First-principles data

At the DFT-HSE06 level, a Pb dopant on a Ge site (Pb<sub>Ge</sub>) in monoclinic GeS [P2<sub>1</sub>/m] (12.5% Pb substitution) shows a theoretical largest gap near E<sub>F</sub> of 1.026 eV and a theoretical E<sub>LUMO</sub> − E<sub>HOMO</sub> of 1.026 eV. When undoped GeS (Pnma) is measured, the band gap is 1.6 eV.

According to DFT-HSE06, RuCo5Al6 [Cmmm] has a theoretical band-gap energy of 0.00 eV.

According to MACE-MPA-0 (machine-learned potential), a neutral In-on-Ga antisite (site 2 of 2) in In3Ga2Al2P7 [R3m] (42-atom cell, from the pure elements) has an energy of formation of 0.35 eV.

At the DFT-HSE06 level, orthorhombic Sb<sub>4</sub>SeTe<sub>5</sub> [Imm2] shows an electronic density of states near the Fermi level (within about 0.4 eV) of 0.521 states/eV per atom.

According to DFT (LDA), a neutral Ca antisite on the Ba site (Ca<sub>Ba</sub>) (site 1 of 3) in monoclinic Ba<sub>3</sub>Ca [C2/m] (simulation box of 32 atoms) has an electronic density of states near the Fermi level (within about 0.4 eV) of 1.449 states/eV per atom.

At the DFT-r2SCAN level, Zr4Cr2Ti5Mn [Amm2] (remark: doubtful: it includes the strain energy of another functional's geometry) shows a formation energy per atom of 0.14 eV/atom.

At the DFT-r2SCAN level, a Mo dopant on a Si site (Mo<sub>Si</sub>) in L12 Ni<sub>3</sub>Si (1/8 substitution) shows a cell parameter a of 3.482 Å, an avg. dopant–NN distance (12 neighbors) of 2.485 Å and a volumetric strain based on volume per atom of 1.546 %.

At the DFT-r2SCAN level, tetragonal NbRuRhAl [P4mm] shows a cell parameter a of 3.007 Å, a unit cell dimension c of 6.433 Å, a volumetric mass density of 9.246 g cm⁻³, an average nearest-neighbour interatomic distance of 2.613 Å and a shortest interatomic distance of 2.586 Å.

At the DFT-PBEsol level, the (100) facet of tetragonal BaRh<sub>2</sub>Zn<sub>2</sub> [I4/mmm] (11.2 Å thick film) shows a γ<sub>surf</sub> of 1.13 J/m2.

At the PET-MAD-S 1.6 (machine-learned potential) level, Nb3Ru4Ga [R-3m] shows a single-crystal elastic constant C44 of 62.06 GPa and a ν<sub>VRH</sub> of 0.345.

According to DFT-r2SCAN, a neutral Mn vacancy in MnAl2 [Fddd] (24-atom cell) has a mean outward relaxation of the nearest neighbours around the defect of -0.040 Å and a maximum change in position of a host atom of 0.103 Å.

At the r²SCAN+D3(BJ) level, a neutral Ir monovacancy (V<sub>Ir</sub>) in tetragonal IrPdZnSn [I-4m2] (32-atom host supercell, chemical potentials taken from the elemental phases) shows an energy of formation of 0.92 eV.

At the PBEsol+SOC level, orthorhombic Ni<sub>4</sub>Al [Imma] shows a net magnetization of 0.10 μB/atom.

According to DFT-r2SCAN, the (010) facet of monoclinic Rb<sub>2</sub>P<sub>2</sub>MnS<sub>6</sub> [P2<sub>1</sub>/c] (12.2 Å thick film) has a theoretical band-gap energy of 2.10 eV.

At the SCAN+rVV10 level, the (11-20) facet of trigonal Ga<sub>2</sub>Al<sub>2</sub>NP<sub>3</sub> [P3m1] (5.5 Å thick film) (remark: doubtful: it includes the strain energy of another functional's geometry) shows a γ<sub>surf</sub> of 0.85 J/m2.

At the MACE-MPA-0 (machine-learned potential) level, orthorhombic HfTiSe<sub>4</sub> [Imma] shows a minimum optical phonon frequency ω<sub>min</sub> at the Γ point (imaginary modes negative) of 39.93 cm^-1.

According to MS1, a thin film exposing the (100) face of ZrTiAs (thickness ~8 Å, Ta replacing the outermost Ti atoms) has an electronic density of states near the Fermi level (within about 0.2 eV) of 0.764 states/eV per atom.

According to DFT-r2SCAN, a neutral Ti antisite on the Ta site (Ti<sub>Ta</sub>) (8-fold site) in monoclinic MgTiTa<sub>2</sub>O<sub>8</sub> [C2] (simulation box of 24 atoms) has a total magnetic moment per cell of 1 μB and a maximum local spin moment of 0.128 μB.

According to TASK, a Ga dopant on a Ge site (Ga<sub>Ge</sub>) in monoclinic CoGeO<sub>3</sub> (1/8 substitution) has a total magnetic moment per cell of 25 μB and a maximum local spin moment of 2.849 μB.

At the HSE12 level, the (100) facet of tetragonal BaAu<sub>2</sub> [I4<sub>1</sub>/amd] (8.9 Å thick film) shows a theoretical band-gap energy of 0.00 eV.

At the DFT-r2SCAN level, orthorhombic Sn<sub>2</sub>CdPb<sub>2</sub>SeTe<sub>4</sub> [Amm2] (remark: doubtful: the cell and its end members may not have kept one structure) shows a mixing energy relative to Sn<sub>2</sub>Pb<sub>3</sub>SeTe<sub>4</sub> and Sn<sub>2</sub>Cd<sub>3</sub>SeTe<sub>4</sub> in the I4/mmm structure of 3.522 meV atom⁻¹.

According to DFT-PBEsol, a neutral Mg vacancy (site 2 of 2) in Mg2AgInS4 [Cm] (32-atom cell, from the pure elements) has an energy of formation of 4.72 eV.

According to DFT-HSE06, the (11-20) facet of rhombohedral BaSrRhGe [R3m] (6.5 Å thick film) has a WF of 2.50 eV.

At the DFT-r2SCAN level, trigonal LiRhS<sub>2</sub> [P-3m1] shows a single-crystal elastic constant C44 of 32.10 GPa, a ν<sub>VRH</sub> of 0.266, a polycrystalline P-wave velocity of 5.378 km/s, a polycrystalline shear wave velocity of 3.039 km/s and a Debye temperature (elastic) of 401.8 K.

At the HSE06+D3(BJ) level, a N dopant on an O site (N<sub>O</sub>) (next to 1 Se and 2 V) in triclinic H<sub>2</sub>VSeO<sub>5</sub> [P-1] (1/20 substitution) shows a theoretical E<sub>LUMO</sub> − E<sub>HOMO</sub> of 1.552 eV, a total magnetic moment per cell of 3 μB and a maximum local spin moment of 0.814 μB.

At the DFT-HSE06 level, orthorhombic BaGeO<sub>3</sub> [P2<sub>1</sub>2<sub>1</sub>2<sub>1</sub>] shows a formation energy per atom of -2.41 eV/atom.

According to DFT-PBEsol, tetragonal TaPd [P4/nmm] has a cell volume per atom of 16.1 Å³/atom.

According to DFT-PBEsol, a thin film exposing the (111) face of VPd<sub>3</sub> (thickness ~11 Å, Ni replacing the outermost Pd atoms) has an electronic density of states near the Fermi level (within about 0.2 eV) of 1.051 states/eV per atom, a spin polarisation near the Fermi level of 62.90 % and a maximum local spin moment of 1.637 μB.

According to DFT-HSE06, the (10-10) facet of trigonal Cs<sub>2</sub>SrMnBr<sub>6</sub> [P-3m1] (6.7 Å thick film) has a γ<sub>surf</sub> of 0.07 J/m2.

According to HISS+SOC, orthorhombic CsRb<sub>3</sub>F<sub>8</sub> [Immm] has a mixing energy relative to CsF<sub>2</sub> and RbF<sub>2</sub> in the I4/mmm structure of 4.195 meV atom⁻¹.

At the HSE12s level, the (100) facet of tetragonal HfPdCuSi<sub>2</sub> [I-4m2] (3.8 Å thick film) shows an electronic density of states near the Fermi level (within about 0.2 eV) of 0.325 states/eV per atom.

According to DFT-PBEsol, the (100) facet of tetragonal Cs<sub>2</sub>PbCl<sub>2</sub>At<sub>2</sub> [I4/mmm] (11.3 Å thick film) has a γ<sub>surf</sub> of 0.13 J/m2.